DFT results

| compound | space group | case | method | remark | result |
|---|---|---|---|---|---|
| AlO9Sr3Ti2 | P-3m1, trigonal | point defect V_O (q = 0) (next to 2 Ti), 45-atom supercell, elemental reference states | BEEF-vdW | doubtful: it includes the strain energy of another functional's geometry | defect formation energy 0.16 eV |
| AlCoSi | F-43m, cubic | point defect Co_Al (q = 0), supercell of 24 atoms | DFT-r2SCAN | - | mean outward NN displacement Δr around the defect -0.119 Å; largest displacement magnitude among host-lattice atoms 0.119 Å |
| MnSb2Te4 | P-1 | Cu substituting for Mn (site 2 of 2), 1 in 4 | GAM | not the ground state; doubtful: it includes the strain energy of another functional's geometry | substitution energy E_sub 1.37 eV |
| AlRu4Ta2Ti | R-3m, rhombohedral | - | WC | doubtful: it includes the strain energy of another functional's geometry | enthalpy of formation -0.64 eV/atom |